Formula & System & Functional & Remark & Result \\
\hline
silyl-transfer reaction MoOCl$_3$ + SiH$_2$Cl$_2$ → MoO(SiHCl$_2$)Cl$_2$ + HCl in the gas phase & - & transition-state theory with Eckart tunneling on ωB97M-V//ωB97X-D3(BJ) & not checked against measurements & log10 of the reaction probability per collision (100 °C, high-pressure limit) -21.9; log10 of the reaction probability per collision (200 °C, high-pressure limit) -18.5; log10 of the reaction probability per collision (300 °C, high-pressure limit) -16.3; log10 of the reaction probability per collision (400 °C, high-pressure limit) -14.7 \\
the gas-phase protolysis Nb(N(CH3)2)5 + H2O2 → Nb(N(CH3)2)4(OOH) + HN(CH3)2 & - & transition-state theory with Eckart tunneling on ωB97M-V//ωB97X-D3(BJ) & this method missed its lab check on rates; part of the path wasn't followed, so the barrier may be higher; overstated, as the saddle lies below the reactants & log10 of the reaction probability per collision (100 °C, high-pressure limit) -2.0; log10 of the reaction probability per collision (200 °C, high-pressure limit) -2.8; log10 of the reaction probability per collision (300 °C, high-pressure limit) -3.4; log10 of the reaction probability per collision (400 °C, high-pressure limit) -3.7 \\
gas-phase ligand exchange Mo((CH3)3CN)2(N(CH3)2)2 + SiH(CH3)3 → MoH((CH3)3CN)2(N(CH3)2) + Si(CH3)3(N(CH3)2) & - & transition-state theory with Eckart tunneling on ωB97M-V//ωB97X-D3(BJ) & not checked against measurements & log10 of the reaction probability per collision (100 °C, high-pressure limit) -17.4; log10 of the reaction probability per collision (200 °C, high-pressure limit) -15.5; log10 of the reaction probability per collision (300 °C, high-pressure limit) -14.2; log10 of the reaction probability per collision (400 °C, high-pressure limit) -13.2 \\
the gas-phase protolysis Ti(NH2)Cl3 + NH3 → Ti(NH2)2Cl2 + HCl & - & transition-state theory with Eckart tunneling on ωB97M-V//ωB97X-D3(BJ) & this method missed its lab check on rates & log10 of the reaction probability per collision (100 °C, high-pressure limit) -13.6; log10 of the reaction probability per collision (200 °C, high-pressure limit) -11.8; log10 of the reaction probability per collision (300 °C, high-pressure limit) -10.6; log10 of the reaction probability per collision (400 °C, high-pressure limit) -9.7 \\
homogeneous gas reaction MoO$_2$F$_2$ + SiCl$_3$ → MoO$_2$F + SiCl$_3$F (abstraction route) & - & transition-state theory with Eckart tunneling on ωB97M-V//ωB97X-D3(BJ) & not checked against measurements; overstated, as the saddle lies below the reactants & log10 of the reaction probability per collision (100 °C, high-pressure limit) -6.2; log10 of the reaction probability per collision (200 °C, high-pressure limit) -6.2; log10 of the reaction probability per collision (300 °C, high-pressure limit) -6.1; log10 of the reaction probability per collision (400 °C, high-pressure limit) -6.0 \\
gas-phase ligand-exchange reaction ScCl$_3$ + SiF$_4$ → ScCl$_2$F + SiClF$_3$ & - & transition-state theory with Eckart tunneling on ωB97M-V//ωB97X-D3(BJ) & not checked against measurements; part of the path wasn't followed, so the barrier may be higher & log10 of the reaction probability per collision (100 °C, high-pressure limit) -5.5; log10 of the reaction probability per collision (200 °C, high-pressure limit) -5.3; log10 of the reaction probability per collision (300 °C, high-pressure limit) -5.2; log10 of the reaction probability per collision (400 °C, high-pressure limit) -5.1 \\
the gas-phase protolysis RhCl3 + HN(CH3)2 → Rh(N(CH3)2)Cl2 + HCl & - & transition-state theory with Eckart tunneling on ωB97M-V//ωB97X-D3(BJ) & this method missed its lab check on rates; a ground state's spin is unsure; needs a change of spin, so may be far slower; overstated, as the saddle lies below the reactants; the pair may be trapped as a complex & log10 of the reaction probability per collision (100 °C, singlet path, high-pressure limit) 0.0; log10 of the reaction probability per collision (200 °C, singlet path, high-pressure limit) -0.4; log10 of the reaction probability per collision (300 °C, singlet path, high-pressure limit) -1.0; log10 of the reaction probability per collision (400 °C, singlet path, high-pressure limit) -1.5 \\
gas-phase abstraction Rh(MeCp)(chd) + O → Rh(cyclo[CH2CHCHCHCHCH])(MeCp) + OH & chd: 1,3-cyclohexadiene & transition-state theory with Eckart tunneling on ωB97M-V//ωB97X-D3(BJ) & not checked against measurements; in ωB97M-V at 300 °C it's limited by collisions, so only an upper bound; overstated, as the saddle lies below the reactants; the pair may be trapped as a complex & log10 of the reaction probability per collision (100 °C, high-pressure limit) 0.0; log10 of the reaction probability per collision (200 °C, high-pressure limit) 0.0; log10 of the reaction probability per collision (300 °C, high-pressure limit) 0.0; log10 of the reaction probability per collision (400 °C, high-pressure limit) 0.0 \\
protonolysis reaction TiFI3(g) + HI(g) → TiI4(g) + HF(g) & - & transition-state theory with Eckart tunneling on ωB97M-V//ωB97X-D3(BJ) & this method missed its lab check on rates & log10 of the reaction probability per collision (100 °C, high-pressure limit) -15.0; log10 of the reaction probability per collision (200 °C, high-pressure limit) -12.8; log10 of the reaction probability per collision (300 °C, high-pressure limit) -11.3; log10 of the reaction probability per collision (400 °C, high-pressure limit) -10.2 \\
protonolysis reaction WH(O)2Cl(g) + H2(g) → WH2(O)2(g) + HCl(g) & - & transition-state theory with Eckart tunneling on ωB97M-V//ωB97X-D3(BJ) & this method missed its lab check on rates & log10 of the reaction probability per collision (100 °C, high-pressure limit) -22.5; log10 of the reaction probability per collision (200 °C, high-pressure limit) -18.5; log10 of the reaction probability per collision (300 °C, high-pressure limit) -15.9; log10 of the reaction probability per collision (400 °C, high-pressure limit) -14.1 \\
gas-phase oxidative addition of N$_2$H$_4$ to Ir(CH$_2$CHCH$_2$)(CO)$_3$ to form Ir(CH$_2$CHCH$_2$)(NH$_2$)$_2$(CO)$_3$ & - & transition-state theory with Eckart tunneling on ωB97M-V//ωB97X-D3(BJ) & this method missed its lab check on rates; may be far slower at low pressure & log10 of the reaction probability per collision (100 °C, high-pressure limit) -37.8; log10 of the reaction probability per collision (200 °C, high-pressure limit) -30.5; log10 of the reaction probability per collision (300 °C, high-pressure limit) -25.8; log10 of the reaction probability per collision (400 °C, high-pressure limit) -22.4 \\
gas-phase protolysis Pt(CH3)(NH2)(cod) + NH3 → Pt(NH2)2(cod) + CH4 & cod: 1,5-cyclooctadiene & transition-state theory with Eckart tunneling on ωB97M-V//ωB97X-D3(BJ) & this method missed its lab check on rates & log10 of the reaction probability per collision (100 °C, high-pressure limit) -30.7; log10 of the reaction probability per collision (200 °C, high-pressure limit) -25.6; log10 of the reaction probability per collision (300 °C, high-pressure limit) -22.0; log10 of the reaction probability per collision (400 °C, high-pressure limit) -19.5 \\
protonolysis reaction Ga(CH$_3$)$_3$ + HN(CH$_3$)$_2$ → Ga(N(CH$_3$)$_2$)(CH$_3$)$_2$ + CH$_4$ in the gas phase & - & transition-state theory with Eckart tunneling on ωB97M-V//ωB97X-D3(BJ) & this method missed its lab check on rates & log10 of the reaction probability per collision (100 °C, high-pressure limit) -12.9; log10 of the reaction probability per collision (200 °C, high-pressure limit) -11.5; log10 of the reaction probability per collision (300 °C, high-pressure limit) -10.4; log10 of the reaction probability per collision (400 °C, high-pressure limit) -9.6 \\
gas-phase oxidative addition Ru(CH3)Cp(CO) + CH4 → RuH(CH3)2Cp(CO) & - & transition-state theory with Eckart tunneling on ωB97M-V//ωB97X-D3(BJ) & this method missed its lab check on rates; one step's saddle wasn't found in DFT; may be far slower at low pressure & log10 of the reaction probability per collision (100 °C, high-pressure limit) -7.0; log10 of the reaction probability per collision (200 °C, high-pressure limit) -6.6; log10 of the reaction probability per collision (300 °C, high-pressure limit) -6.2; log10 of the reaction probability per collision (400 °C, high-pressure limit) -6.0 \\
gas-phase reaction WH$_2$(CH$_3$)$_4$ + H$_2$ → WH$_3$(CH$_3$)$_3$ + CH$_4$ & - & transition-state theory with Eckart tunneling on ωB97M-V//ωB97X-D3(BJ) & this method missed its lab check on rates & log10 of the reaction probability per collision (100 °C, high-pressure limit) -11.3; log10 of the reaction probability per collision (200 °C, high-pressure limit) -9.8; log10 of the reaction probability per collision (300 °C, high-pressure limit) -8.8; log10 of the reaction probability per collision (400 °C, high-pressure limit) -8.1 \\
gas-phase abstraction Ir(EtCp)(CO)2 + O → Ir(cyclo[C(CHCH3)CHCHCHCH])(CO)2 + OH & - & transition-state theory with Eckart tunneling on ωB97M-V//ωB97X-D3(BJ) & not checked against measurements; overstated, as the saddle lies below the reactants & log10 of the reaction probability per collision (100 °C, high-pressure limit) -0.2; log10 of the reaction probability per collision (200 °C, high-pressure limit) -0.7; log10 of the reaction probability per collision (300 °C, high-pressure limit) -1.1; log10 of the reaction probability per collision (400 °C, high-pressure limit) -1.4 \\
gas-phase reaction in which PH$_3$ adds oxidatively to the acetylacetonato complex Ir(acac)(CO)$_2$ to produce IrH(acac)(PH$_2$)(CO)$_2$ & acac: acetylacetonate & transition-state theory with Eckart tunneling on ωB97M-V//ωB97X-D3(BJ) & this method missed its lab check on rates; may be far slower at low pressure & log10 of the reaction probability per collision (100 °C, high-pressure limit) -16.3; log10 of the reaction probability per collision (200 °C, high-pressure limit) -13.7; log10 of the reaction probability per collision (300 °C, high-pressure limit) -12.0; log10 of the reaction probability per collision (400 °C, high-pressure limit) -10.8 \\
gas-phase reaction MoHCl$_4$ + H$_2$ → MoH$_2$Cl$_3$ + HCl & - & transition-state theory with Eckart tunneling on ωB97M-V//ωB97X-D3(BJ) & this method missed its lab check on rates; a lower saddle may exist & log10 of the reaction probability per collision (100 °C, high-pressure limit) -16.8; log10 of the reaction probability per collision (200 °C, high-pressure limit) -14.0; log10 of the reaction probability per collision (300 °C, high-pressure limit) -12.1; log10 of the reaction probability per collision (400 °C, high-pressure limit) -10.8 \\
bimolecular gas-phase insertion step SiCl$_2$ + Nb(CH$_3$)$_3$Cl$_2$ → Nb(SiCl$_2$CH$_3$)(CH$_3$)$_2$Cl$_2$ & - & transition-state theory with Eckart tunneling on ωB97M-V//ωB97X-D3(BJ) & this method missed its lab check on rates; a lower saddle may exist; may be far slower at low pressure & log10 of the reaction probability per collision (100 °C, high-pressure limit) -7.1; log10 of the reaction probability per collision (200 °C, high-pressure limit) -6.8; log10 of the reaction probability per collision (300 °C, high-pressure limit) -6.5; log10 of the reaction probability per collision (400 °C, high-pressure limit) -6.3 \\
gas-phase reaction Ga(CH$_3$)$_2$(NH$_2$) + NH$_3$ → Ga(CH$_3$)(NH$_2$)$_2$ + CH$_4$ & - & transition-state theory with Eckart tunneling on ωB97M-V//ωB97X-D3(BJ) & this method missed its lab check on rates & log10 of the reaction probability per collision (100 °C, high-pressure limit) -16.6; log10 of the reaction probability per collision (200 °C, high-pressure limit) -14.1; log10 of the reaction probability per collision (300 °C, high-pressure limit) -12.4; log10 of the reaction probability per collision (400 °C, high-pressure limit) -11.1 \\
gas-phase reaction GeH(NH$_2$)$_3$ + NH$_3$ → Ge(NH$_2$)$_4$ + H$_2$ & - & transition-state theory with Eckart tunneling on ωB97M-V//ωB97X-D3(BJ) & this method missed its lab check on rates & log10 of the reaction probability per collision (100 °C, high-pressure limit) -26.7; log10 of the reaction probability per collision (200 °C, high-pressure limit) -22.2; log10 of the reaction probability per collision (300 °C, high-pressure limit) -19.3; log10 of the reaction probability per collision (400 °C, high-pressure limit) -17.1 \\
gas-phase reaction Sn(CH$_3$)$_4$ + HI → Sn(CH$_3$)$_3$I + CH$_4$ & - & transition-state theory with Eckart tunneling on ωB97M-V//ωB97X-D3(BJ) & this method missed its lab check on rates & log10 of the reaction probability per collision (100 °C, high-pressure limit) -14.6; log10 of the reaction probability per collision (200 °C, high-pressure limit) -12.3; log10 of the reaction probability per collision (300 °C, high-pressure limit) -10.8; log10 of the reaction probability per collision (400 °C, high-pressure limit) -9.7 \\
gas-phase reaction Ta(CH$_3$)$_3$Cl$_2$ + HBr → Ta(CH$_3$)$_2$BrCl$_2$ + CH$_4$ & - & transition-state theory with Eckart tunneling on ωB97M-V//ωB97X-D3(BJ) & this method missed its lab check on rates & log10 of the reaction probability per collision (100 °C, high-pressure limit) -8.9; log10 of the reaction probability per collision (200 °C, high-pressure limit) -7.9; log10 of the reaction probability per collision (300 °C, high-pressure limit) -7.2; log10 of the reaction probability per collision (400 °C, high-pressure limit) -6.7 \\
the gas-phase silylation CoCl2 + Si2H6 → Co(SiH3)Cl + SiH3Cl & - & transition-state theory with Eckart tunneling on ωB97M-V//ωB97X-D3(BJ) & not checked against measurements & log10 of the reaction probability per collision (100 °C, high-pressure limit) -15.7; log10 of the reaction probability per collision (200 °C, high-pressure limit) -13.2; log10 of the reaction probability per collision (300 °C, high-pressure limit) -11.6; log10 of the reaction probability per collision (400 °C, high-pressure limit) -10.4 \\